Computed values

SiO₂ (P6₂22), ε_biax = +2% in the (0001) plane, all other strains zero
functional: PET-MAD-S 1.6 (machine-learned potential)
energy relative to the unstrained cell: 9.457 meV/atom
mean in-plane stress, positive in tension: 5.419 GPa

SmLaSb₂Te₂ (P4mm), (100) in-plane biaxial strain of +1.5%
functional: PET-OMat-S (machine-learned potential)
energy relative to the unstrained cell: 3.787 meV/atom
mean in-plane stress, positive in tension: 1.317 GPa

MnIn2O4 (Fd-3m), +1.5% biaxial strain in the (001) plane
functional: PET-OMat-S (machine-learned potential)
energy relative to the unstrained cell: 2.790 meV/atom
mean in-plane stress, positive in tension: 2.163 GPa

GeSiO4 (C2), +0.8% biaxial strain in the (001) plane
functional: SevenNet-l3i5 (machine-learned potential)
energy relative to the unstrained cell: 0.437 meV/atom
mean in-plane stress, positive in tension: 0.541 GPa

GeSi11 (Cm), +3.6% biaxial strain in the (001) plane
functional: GFN1-xTB (tight binding)
energy relative to the unstrained cell: 24.55 meV/atom
mean in-plane stress, positive in tension: 4.648 GPa

CuPt-ordered Ga₂PAs (R3m), uniaxial strain ∥ [11-20]: +2%, transverse dimensions constant
functional: PET-OMAD-S (machine-learned potential)
energy relative to the unstrained cell: 3.324 meV/atom
uniaxial stress, positive in tension: 2.485 GPa

orthorhombic NaTaO₃ (Pnma), uniaxial strain ∥ [001]: +2%
functional: PBE
energy relative to the unstrained cell: 2.899 meV/atom
uniaxial stress, positive in tension: 4.138 GPa

InAlO₃ (R3m), ε_biax = -2.25% in the (10-10) plane, all other strains zero
functional: PBEsol
energy relative to the unstrained cell: 15.97 meV/atom
mean in-plane stress, positive in tension: -10.84 GPa